Tm2Ir5B2 in R-3m, #166 | PBE (remark: 4f moments left out) | magnetic moment: 0.00 Bohr magnetons per atom
PdPt8Pb in I4/mmm | r2SCAN | magnetic moment: 0.00 Bohr magnetons per atom
Ga(SO4)F in Cm | r2SCAN+rVV10 | magnetic moment: 0.00 Bohr magnetons per atom
Gd3Ag7In2 in I4/mmm, #139 | r2SCAN | magnetic moment: 0.60 Bohr magnetons per atom
TlFe(SeO3)2 in R3, #146 | PBE | magnetic moment: 0.00 Bohr magnetons per atom
MoFeNi6 in P-6m2, #187 | r2SCAN | magnetic moment: 0.77 Bohr magnetons per atom
ScMg2H6 in I4/mmm, #139 | PBE | magnetic moment: 0.00 Bohr magnetons per atom
Na5MgGeSb in P-6m2, #187 | r2SCAN+rVV10 | magnetic moment: 0.00 Bohr magnetons per atom
SrGdH4 in P4/mmm, #123 | r2SCAN (remark: the magnetic order is undecided) | magnetic moment: 0.00 Bohr magnetons per atom
HfZrO4 in Pm | r2SCAN | magnetic moment: 0.00 Bohr magnetons per atom
Rb2TlInBr6 in Fm-3m | r2SCAN+rVV10 | magnetic moment: 0.00 Bohr magnetons per atom
K2NiO2 in I4/mmm | r2SCAN+rVV10 | magnetic moment: 0.00 Bohr magnetons per atom
CsAgBr3 in I4/mcm, #140 | r2SCAN | magnetic moment: 0.00 Bohr magnetons per atom
W3Mo2Cl15 in C2/m, #12 | r2SCAN+U+rVV10 | magnetic moment: 0.00 Bohr magnetons per atom
orthorhombic caesium perrhenate | r2SCAN | magnetic moment: 0.00 Bohr magnetons per atom
FeBe5 in P-3m1, #164 | r2SCAN | magnetic moment: 0.36 Bohr magnetons per atom
ScTaPt2Sn2 in I-42d | r2SCAN+rVV10 | magnetic moment: 0.00 Bohr magnetons per atom
Ag3Ti2F14 in P1, #1 | r2SCAN+U | magnetic moment: 0.05 Bohr magnetons per atom
RhZn2 in I41/amd, #141 | r2SCAN | magnetic moment: 0.00 Bohr magnetons per atom
Li2Pt3S4 in Immm | r2SCAN | magnetic moment: 0.00 Bohr magnetons per atom
nickel(II) metaborate in C2/c, #15 | PBE | magnetic moment: 0.00 Bohr magnetons per atom
ThAg2P2 in P-3m1, #164 | r2SCAN | magnetic moment: 0.00 Bohr magnetons per atom
SrRh2B2 in I4/mmm, #139 | r2SCAN | magnetic moment: 0.00 Bohr magnetons per atom
LiMnTiO4 in Imma, #74 | r2SCAN | magnetic moment: 0.00 Bohr magnetons per atom